MACE-MPA-0 (machine-learned potential) predicts that Cs2AgBr [R3m, rhombohedral] has a min. optical phonon freq. at Γ (imag. as negative) of 36.47 cm^-1.

HSE06 gives Ta2S5 [Cmmm] an enthalpy of formation of -0.68 eV/atom.

GGA-PBEsol predicts that Ba2SeS2 [C2/m, monoclinic] has a compression modulus of 44 GPa.

r²SCAN gives CdZnSi2SbP3 [P1] an enthalpy of formation of -0.21 eV/atom.

BLYP gives LaNiCu2 [R3m] a cell volume per atom of 19.4 Å³ per atom.

GGA-PBEsol gives NbAuAl2 [P4/mmm, tetragonal] an elastic constant C13 of 126.7 GPa, an elastic constant C33 of 185.5 GPa, an elastic constant C44 of 56.17 GPa, a ħω_p (directional average) of 4.826 eV, a free-carrier plasma energy in the ab plane of 4.536 eV and an unscreened plasma frequency along c of 5.357 eV.

Experiment gives unstrained V2O3 (R-3c) an ordered moment of 1.2 μB (for V). mBEEF gives corundum divanadium trioxide (under biaxial strain of +2% in the (11-20) plane) a DOS near EF (about ±0.2 eV) of 0.489 states/eV per atom, an electron spin polarization in an energy window around EF of 100 % and a maximum atom-resolved spin moment of 1.960 μ_B.

LDA predicts that CSi4 [I-4m2] has a DOS near EF (about ±0.2 eV) of 0.100 states/eV per atom.

SOGGA gives SrHfP2O8 [C2/m] (remark: doubtful: it includes the strain energy of another functional's geometry) an enthalpy of formation of -2.91 eV/atom.

GGA-PBEsol predicts that Sr3GaO [Pm-3m] has a min. optical phonon freq. at Γ (imag. as negative) of 72.73 cm^-1.

rVV10 predicts that sulfuryl azide fluoride [Cc, monoclinic] (under 1.5 GPa pressure) has a min. optical phonon freq. at Γ (imag. as negative) of 57.13 cm^-1.

r²SCAN gives ordered BeZn0.5Cd0.5Se2 [Pm, monoclinic] a cell volume per atom of 21.0 Å³ per atom.

GGA-PBEsol predicts that IrRhZnGa [F-43m] (-3% biaxial strain in the (110) plane) has a DOS near EF (about ±0.2 eV) of 0.239 states/eV per atom, an average Fermi velocity of 9.159 10⁵ m/s, an energy relative to the unstrained structure of 34.34 meV per atom and an average of the two in-plane principal stresses (tension taken as positive) of -14.77 GPa.

SG4 predicts that nickel diselenide [P-3m1, trigonal] has a DOS near EF (about ±0.2 eV) of 0.483 states/eV per atom and an average Fermi velocity of 4.994 10⁵ m/s.

CHGNet 0.3.0 (machine-learned potential) gives Pb2SeTe [R-3m] (-3% biaxial strain in the (0001) plane) an energy relative to the unstrained structure of 3.577 meV per atom and an average of the two in-plane principal stresses (tension taken as positive) of -0.651 GPa.

RPA@PBEsol gives MnFe2Al [Fm-3m] (remark: not the ground state; doubtful: it includes the strain energy of another functional's geometry) an enthalpy of formation of -0.17 eV/atom.